Calculated properties

Task: estimate the r²SCAN result for NH4CsBr2 (space group #141).
Answer: mean Bader charge (Cs) 0.84 e, mean Bader charge (N) -1.13 e, mean Bader charge (H) 0.49 e and mean Bader charge (Br) -0.82 e

Q: What does r²SCAN give for SrRhGa11 (space group C2/m)?
A: The mean Bader charge (Sr) is 1.37 e, the mean Bader charge (Rh) is -0.86 e and the mean Bader charge (Ga) is -0.05 e.

Task: estimate the r²SCAN result for inverse perovskite Er3InN.
Answer: mean Bader charge (Er) 1.40 e, mean Bader charge (In) -2.19 e and mean Bader charge (N) -2.02 e

Task: estimate the r²SCAN result for BaTm2ZnO5 (space group #62).
Answer: mean Bader charge (Ba) 1.54 e, mean Bader charge (Tm) 2.16 e, mean Bader charge (Zn) 1.24 e and mean Bader charge (O) -1.42 e

Task: estimate the r²SCAN result for Ti2RhGa (space group #216).
Answer: mean Bader charge (Ti) 1.05 e, mean Bader charge (Rh) -1.66 e and mean Bader charge (Ga) -0.44 e

Q: What does r²SCAN+rVV10 give for Sr8Pd2P (space group #12)?
A: The mean Bader charge (Sr) is 0.91 e, the mean Bader charge (Pd) is -2.55 e and the mean Bader charge (P) is -2.15 e.

Q: What does r²SCAN give for Mg2Au6Ga (space group P42/mnm)?
A: The mean Bader charge (Mg) is 1.65 e, the mean Bader charge (Au) is -0.66 e and the mean Bader charge (Ga) is 0.67 e.

Task: estimate the r²SCAN result for Ca2Cu3As4 (space group #72).
Answer: mean Bader charge (Ca) 1.44 e, mean Bader charge (Cu) 0.08 e and mean Bader charge (As) -0.78 e

Task: estimate the r²SCAN result for Sr3Ca12Zn (space group #123).
Answer: mean Bader charge (Sr) 0.86 e, mean Bader charge (Ca) 0.02 e and mean Bader charge (Zn) -2.79 e

Task: estimate the r²SCAN result for Sc3Rh2Cu (space group #123).
Answer: mean Bader charge (Sc) 1.55 e, mean Bader charge (Rh) -1.67 e and mean Bader charge (Cu) -1.32 e

Task: estimate the r²SCAN+rVV10 result for Ac2Ni2Br (space group #166).
Answer: mean Bader charge (Ac) 1.45 e, mean Bader charge (Ni) -1.01 e and mean Bader charge (Br) -0.89 e

Task: estimate the r²SCAN result for TlFe2S3 (space group #11).
Answer: mean Bader charge (Tl) 0.70 e, mean Bader charge (Fe) 0.99 e and mean Bader charge (S) -0.90 e

Task: estimate the r²SCAN result for Fr2KRhF6 (space group #225).
Answer: mean Bader charge (Fr) 0.94 e, mean Bader charge (K) 0.89 e, mean Bader charge (Rh) 1.65 e and mean Bader charge (F) -0.74 e

Q: What does r²SCAN give for Ce4Rh4Si3 (space group C2/c)?
A: The mean Bader charge (Ce) is 1.37 e, the mean Bader charge (Rh) is -1.16 e and the mean Bader charge (Si) is -0.29 e.

Task: estimate the r²SCAN result for CsAc2F7 (space group #65).
Answer: mean Bader charge (Cs) 0.94 e, mean Bader charge (Ac) 2.48 e and mean Bader charge (F) -0.84 e

Task: estimate the r²SCAN+rVV10 result for C7H9ClN4O (space group #2).
Answer: mean Bader charge (C) 0.74 e, mean Bader charge (H) 0.24 e, mean Bader charge (O) -1.26 e, mean Bader charge (N) -1.33 e and mean Bader charge (Cl) -0.77 e

Task: estimate the r²SCAN result for VNiPt6 (space group #123).
Answer: mean Bader charge (V) 1.45 e, mean Bader charge (Ni) 0.51 e and mean Bader charge (Pt) -0.33 e

Task: estimate the r²SCAN+rVV10 result for Rb2PdI2Br2 (space group #25).
Answer: mean Bader charge (Rb) 0.84 e, mean Bader charge (Pd) 0.30 e, mean Bader charge (I) -0.41 e and mean Bader charge (Br) -0.58 e

Task: estimate the r²SCAN result for NbMo3Fe8 (space group P3m1).
Answer: mean Bader charge (Nb) 1.01 e, mean Bader charge (Mo) 0.24 e and mean Bader charge (Fe) -0.22 e

Task: estimate the r²SCAN result for Y4RuPd (space group C2/c).
Answer: mean Bader charge (Y) 1.25 e, mean Bader charge (Ru) -2.43 e and mean Bader charge (Pd) -2.56 e

Task: estimate the r²SCAN result for Co5Rh (space group #12).
Answer: mean Bader charge (Co) 0.11 e and mean Bader charge (Rh) -0.53 e

Q: What does r²SCAN give for Y5Cu3 (space group #2)?
A: The mean Bader charge (Y) is 1.27 e and the mean Bader charge (Cu) is -2.12 e.

Task: estimate the r²SCAN result for LaIrAl2 (space group R-3m).
Answer: mean Bader charge (La) 1.43 e, mean Bader charge (Ir) -4.15 e and mean Bader charge (Al) 1.36 e

Task: estimate the r²SCAN result for Hf6ZnSb2 (space group #189).
Answer: mean Bader charge (Hf) 0.92 e, mean Bader charge (Zn) -1.78 e and mean Bader charge (Sb) -1.86 e

Q: What does r²SCAN give for V3Rh7 (space group C2/m)?
A: The mean Bader charge (V) is 1.25 e and the mean Bader charge (Rh) is -0.53 e.

Task: estimate the r²SCAN+rVV10 result for TlEuS2 (space group #166).
Answer: mean Bader charge (Tl) 0.62 e, mean Bader charge (Eu) 1.72 e and mean Bader charge (S) -1.17 e

Task: estimate the r²SCAN result for BaMg4Ga (space group #51).
Answer: mean Bader charge (Ba) 1.04 e, mean Bader charge (Mg) 0.64 e and mean Bader charge (Ga) -3.58 e

Task: estimate the r²SCAN result for ordered Ta0.5Nb0.5C (space group #166).
Answer: mean Bader charge (Ta) 2.04 e, mean Bader charge (Nb) 1.82 e and mean Bader charge (C) -1.93 e

Q: What does r²SCAN give for AcScGa2O6 (space group #148)?
A: The mean Bader charge (Sc) is 2.11 e, the mean Bader charge (Ga) is 1.94 e, the mean Bader charge (Ac) is 2.37 e and the mean Bader charge (O) is -1.39 e.

Q: What does r²SCAN give for Ho5Ga3 (space group P63/mcm)?
A: The mean Bader charge (Ho) is 1.27 e and the mean Bader charge (Ga) is -2.12 e.

Q: What does r²SCAN+rVV10 give for Cs2HgCl (space group #63)?
A: The mean Bader charge (Cs) is 0.74 e, the mean Bader charge (Hg) is -0.60 e and the mean Bader charge (Cl) is -0.87 e.

Q: What does r²SCAN+U+rVV10 give for V3OF11 (space group #1)?
A: The mean Bader charge (V) is 2.45 e, the mean Bader charge (O) is -0.68 e and the mean Bader charge (F) is -0.61 e.